With PBEsol + harmonic transition-state theory on rescaled r2SCAN geometries and vibrations, we obtain for interstitial H diffusion in Hf in P63/mmc, No. 194 (along the slowest axis, only weakly anisotropic, without tunneling correction) (remark: the same calculation in r2SCAN missed its lab check on activation energies) a log₁₀[D(100 °C)/(m² s⁻¹)] of -12.8, a log₁₀[D(400 °C)/(m² s⁻¹)] of -9.9, a log₁₀[D(800 °C)/(m² s⁻¹)] of -8.6, an effective activation energy of diffusivity, −kB d(ln D)/d(1/T), at 400 °C of 0.48 eV and a base-10 logarithm of the Arrhenius prefactor for diffusion in m²/s at 400 °C of -6.3.

With r2SCAN + harmonic transition-state theory, we obtain for He migration by the interstitial mechanism in CuAl2 in I4/mcm (in the fastest direction, along [001]) (remark: not checked against measurements; most of the impurity would be trapped at vacancies, so a measured diffusivity would be lower) a log₁₀[D(100 °C)/(m² s⁻¹)] of -14.4, a log₁₀[D(400 °C)/(m² s⁻¹)] of -10.8, a log₁₀[D(800 °C)/(m² s⁻¹)] of -9.1, an effective activation energy of diffusivity, −kB d(ln D)/d(1/T), at 400 °C of 0.60 eV and a base-10 logarithm of the Arrhenius prefactor for diffusion in m²/s at 400 °C of -6.3.

With RPBE + harmonic transition-state theory on rescaled r2SCAN geometries and vibrations, we obtain for an added oxygen atom in amorphous Ta36Si14N50 (without quantum tunnelling, averaged across cells) (remark: not checked against measurements; one hop may have a higher saddle; the chain of hops may not join up in DFT; the glass itself settled at a site, which makes this unsure; a cell of the glass isn't fully settled; leaves out a cell with no converged saddle; for H in metallic glasses such barriers are mostly above the measured ones; a learned potential made the glass; may be off by several orders of magnitude) a diffusion coefficient at 25 °C as log₁₀(D/(m²/s)) of -48.0, a diffusion coefficient at 100 °C as log₁₀(D/(m²/s)) of -39.7 and a diffusion coefficient at 400 °C as log₁₀(D/(m²/s)) of -25.0.

With RPBE + harmonic transition-state theory on rescaled r2SCAN geometries and vibrations, we obtain for interstitial I diffusion in Cu in Fm-3m, No. 225 (resting state: I_Cu + kicked-out Cu) (remark: not checked against measurements; the small cell strains the interstitial, raising its energy; the small cell strains the saddle, raising its energy; most of the impurity would be trapped at vacancies, so a measured diffusivity would be lower) a log₁₀[D(100 °C)/(m² s⁻¹)] of -18.9, a log₁₀[D(400 °C)/(m² s⁻¹)] of -13.8, a log₁₀[D(800 °C)/(m² s⁻¹)] of -11.5, an effective activation energy of diffusivity, −kB d(ln D)/d(1/T), at 400 °C of 0.84 eV and a base-10 logarithm of the Arrhenius prefactor for diffusion in m²/s at 400 °C of -7.5.